ωB97M-V/C-PCM//B3LYP-D4 gives H3PO4-induced splitting of GaCl2(H2O)-SbH2 (GaSb model cluster) at its Ga–Sb bond under aqueous conditions (extra explicit waters: 3, etchant: 1 M, path: new group binds to the metal first) (remark: this method missed its lab check; includes the metal's uptake of water; the metal may hold too few waters) a reactant-complex free energy at 25 °C, referenced to the free reactants of 7.8 kJ mol⁻¹, a Gibbs energy of the first transition state relative to the separated reactants (Ga-O forms, Ga-O breaks and 2 H transfers, 25 °C) of 35.6 kJ/mol, a relative free energy ΔG of IM1 at 25 °C (bond still intact, new ligand other than water at the metal centre, separated reactants taken as zero) of -19.3 kJ mol⁻¹, a ΔG(TS2, 2 H transfers) vs. separated reactants at 25 °C of 84.6 kJ mol⁻¹, a Gibbs free energy change at 25 °C from the separated reactants to the second intermediate, with the bond intact and a new non-water ligand on the metal center of 46.7 kJ mol⁻¹ and a Gibbs energy of the third transition state relative to the separated reactants (Ga-O forms and Ga-Sb breaks, 25 °C) of 54.3 kJ/mol.
PBE0-D3(BJ)/SMD//B3LYP-D4 gives HF2⁻-mediated Mo–O bond scission in the MoO3 model cluster MoO2(OH)-OMoO2OH in water (extra explicit waters: 6, etchant: 1 M, path: new group binds to the metal first) (remark: this method missed its lab check; includes the metal's uptake of water; the metal may hold too few waters; forms with a further bridge, which can be much lower, were left out) a reactant-complex free energy at 25 °C, referenced to the free reactants of -20.7 kJ mol⁻¹, a Gibbs energy of activation Δ‡G for TS1 measured from the isolated reactants (formation of the Mo-F bond, 25 °C) of 1.1 kJ mol⁻¹, a relative free energy ΔG of IM1 at 25 °C (bond still intact, new ligand other than water at the metal centre, separated reactants taken as zero) of -40.2 kJ mol⁻¹, a Gibbs free energy of TS2 (Mo–F bond formation with H transfer) relative to the separated reactants at 25 °C of -22.9 kJ mol⁻¹, a Gibbs free energy change at 25 °C from the separated reactants to the second intermediate, with the bond intact and a new non-water ligand on the metal center of -47.1 kJ mol⁻¹ and a Gibbs free energy of TS3 (Mo-O bond cleavage) relative to the separated reactants at 25 °C of -16.5 kJ mol⁻¹.
ωB97M-V/SMD//B3LYP-D4 predicts that HF2⁻-mediated Ga–O bond scission in the Ga2O3 model cluster Ga(OH)2(H2O)-OGa(OH)2(H2O) in water (extra explicit waters: 3, etchant: 1 M, path: new group binds to the metal first) (remark: this method missed its lab check; includes the metal's uptake of water; the metal may hold too few waters; forms with a further bridge, which can be much lower, were left out) has a reactant-complex free energy at 25 °C, referenced to the free reactants of -3.9 kJ mol⁻¹, a Gibbs energy of activation Δ‡G for TS1 measured from the isolated reactants (formation of the Ga-F bond, 25 °C) of 4.5 kJ mol⁻¹ and a relative free energy ΔG of IM1 at 25 °C (bond still intact, new ligand other than water at the metal centre, separated reactants taken as zero) of -21.1 kJ mol⁻¹.
ωB97M-V/SMD//B3LYP-D4 gives the aqueous-phase reaction of HF with the cyclic silicon nitride cluster SiF2NH(SiH2NH) that breaks the Si–N bond of SiF2-NH (3 additional explicit water molecules, 1 M etchant, associative mechanism) (remark: this method missed its lab check) a reactant-complex free energy at 25 °C, referenced to the free reactants of 31.2 kJ mol⁻¹, a ΔG at 25 °C from the separated reactants to the first transition state (Si–F bond formation with hydrogen transfer) of 32.4 kJ mol⁻¹, a ΔG for forming the first intermediate, an adduct, from the separate reactants at 25 °C of 18.6 kJ mol⁻¹, a second-intermediate free energy referenced to the free reactants (adduct, 25 °C) of -75.2 kJ mol⁻¹ and a ΔG of the product complex vs. separated reactants (25 °C) of -138.4 kJ mol⁻¹.
r2SCAN-D4/SMD//B3LYP-D4 predicts that aqueous-phase oxidation of the Si-Si bond of SiH(OSiH3)(SiH3)-SiH3 (Si native-oxide cluster model) by H2O2 + HF (+3 explicit H2O, [preassociated etchant] = 1 M, stepwise oxidation) (remark: this method missed its lab check) has a reactant-complex free energy at 25 °C, referenced to the free reactants of 28.3 kJ mol⁻¹, a G_rel of the intermediate (adduct, 25 °C, separated reactants as reference) of 67.9 kJ mol⁻¹, a G_rel of TS2 (Si–O formation, Si–Si and O–O scission, 2 × H transfer, 25 °C, zero at isolated reactants) of 60.1 kJ mol⁻¹ and a ΔG of the product complex vs. separated reactants (25 °C) of -493.0 kJ mol⁻¹.
LC-ωPBE-D3(BJ)/SMD//B3LYP-D4 predicts that the NH3-facilitated reaction of water with SiH2(OH)-SiH3 (a silicon cluster model) that breaks the Si–Si bond in aqueous solution (3 additional explicit water molecules, 1 M etchant, associative mechanism) (remark: this method missed its lab check) has a reactant-complex free energy at 25 °C, referenced to the free reactants of 18.8 kJ mol⁻¹, a ΔG at 25 °C from the separated reactants to the first transition state (Si–O bond formation with hydrogen transfer) of 45.2 kJ mol⁻¹, a ΔG for forming the first intermediate, an adduct, from the separate reactants at 25 °C of 40.1 kJ mol⁻¹, a Gibbs free energy of TS2 (Si–Si bond cleavage) relative to the separated reactants at 25 °C of 67.9 kJ mol⁻¹, a relative Gibbs energy ΔG of INT2 (bond cleaved, incoming group bound to the central atom, 25 °C, separated reactants as zero) of 44.3 kJ mol⁻¹ and a Gibbs energy ΔG of transition state 3 (hydrogen transfer step) with respect to infinitely separated reactants at 25 °C of 43.2 kJ mol⁻¹.
LC-ωPBE-D3(BJ)/SMD//B3LYP-D4 gives Ge cluster model Ge(GeH3)(OH)2-GeH3 undergoing Ge-Ge oxidation by peroxyacetic acid in water (3 additional explicit water molecules, 1 M etchant, stepwise oxidation) (remark: this method missed its lab check) a reactant-complex free energy at 25 °C, referenced to the free reactants of 16.9 kJ mol⁻¹, a ΔG at 25 °C from the separated reactants to the first transition state (Ge–O bond formation with hydrogen transfer) of 72.3 kJ mol⁻¹, a G_rel of the intermediate (adduct, 25 °C, separated reactants as reference) of 36.3 kJ mol⁻¹ and a Gibbs free energy of TS2 relative to the free reactants at 25 °C (2 Ge–O bonds form, Ge–Ge breaks and O–O breaks) of 126.4 kJ mol⁻¹.
r2SCAN-D4/SMD//B3LYP-D4 predicts that the aqueous cleavage of the Si-H bond of SiH3-H by NH2O⁻ (3 further explicit waters, etchant at 1 mol/L, associative path) (remark: this method missed its lab check) has a reactant-complex free energy at 25 °C, referenced to the free reactants of 24.6 kJ mol⁻¹, a ΔG at 25 °C from the separated reactants to the first transition state (Si–O bond formation with hydrogen transfer) of 37.9 kJ mol⁻¹, a G_rel of the intermediate (adduct, 25 °C, separated reactants as reference) of 7.2 kJ mol⁻¹, a Gibbs free energy of TS2 (Si–H bond cleavage with H transfer) relative to the separated reactants at 25 °C of 57.2 kJ mol⁻¹ and a ΔG of the product complex vs. separated reactants (25 °C) of -62.4 kJ mol⁻¹.
r2SCAN-D4/SMD//B3LYP-D4 predicts that aqueous In-O scission with Cl⁻ as the etching species (In(OH)2(H2O)-OIn(OH)2(H2O) cluster for In2O3) (extra explicit waters: 3, etchant: 1 M, path: new group binds to the metal first) (remark: this method missed its lab check; includes the metal's uptake of water; the metal may hold too few waters; forms with a further bridge, which can be much lower, were left out) has a reactant-complex free energy at 25 °C, referenced to the free reactants of -55.7 kJ mol⁻¹, a Gibbs energy of activation Δ‡G for TS1 measured from the isolated reactants (formation of the In-Cl bond, 25 °C) of -41.0 kJ mol⁻¹, a free energy at 25 °C of the intermediate with the bond unbroken and a new non-aqua ligand on the metal centre, relative to the isolated reactants of -72.0 kJ mol⁻¹ and a ΔG of TS2 vs. separated reactants (In–O cleavage, 25 °C) of -34.7 kJ mol⁻¹.
r2SCAN-D4/SMD//B3LYP-D4 gives neutral In–N bond hydrolysis in In(OH)F(H2O)–NHIn(OH)2(H2O) (InN cluster model) in water (+3 explicit H2O, pure H2O, hydrolysis) (remark: this method missed its lab check; includes the metal's uptake of water; the metal may hold too few waters; forms with a further bridge, which can be much lower, were left out) a reactant-complex free energy at 25 °C, referenced to the free reactants of -55.9 kJ mol⁻¹ and a ΔG(TS) relative to separated reactants (In–N bond breaking, H transfer, 25 °C) of 2.4 kJ mol⁻¹.
ωB97M-V/SMD//B3LYP-D4 predicts that the aqueous cleavage of the In-N bond of InF2(H2O)-NHIn(OH)2(H2O) (a cluster model of InN) by H3PO4 (3 further explicit waters, etchant at 1 mol/L, a path on which the metal first binds the new group) (remark: this method missed its lab check; includes the metal's uptake of water; the metal may hold too few waters; forms with a further bridge, which can be much lower, were left out) has a reactant-complex free energy at 25 °C, referenced to the free reactants of -93.1 kJ mol⁻¹, a Gibbs energy of activation Δ‡G for TS1 measured from the isolated reactants (formation of the In-O bond, 25 °C) of -76.5 kJ mol⁻¹, a free energy at 25 °C of the intermediate with the bond unbroken and a new non-aqua ligand on the metal centre, relative to the isolated reactants of -110.0 kJ mol⁻¹, a relative Gibbs energy of TS2 (In-N cleavage and H transfer, 25 °C, separated reactants = 0) of -28.0 kJ mol⁻¹ and a ΔG of the product complex vs. separated reactants (25 °C) of -129.0 kJ mol⁻¹.
r2SCAN-D4/SMD//B3LYP-D4 predicts that OH⁻-mediated Zr–O bond scission in the ZrO2 model cluster Zr(OH)F2-OZr(OH)3 in water (1 M etchant, +3 explicit H2O, hydrolytic cleavage) (remark: this method missed its lab check; includes the metal's uptake of water; the metal may hold too few waters; forms with a further bridge, which can be much lower, were left out) has a reactant-complex free energy at 25 °C, referenced to the free reactants of -137.4 kJ mol⁻¹, a Gibbs free energy of activation for Zr–O bond cleavage at 25 °C relative to the separated reactants of -83.5 kJ mol⁻¹ and a ΔG of the product complex vs. separated reactants (25 °C) of -98.1 kJ mol⁻¹.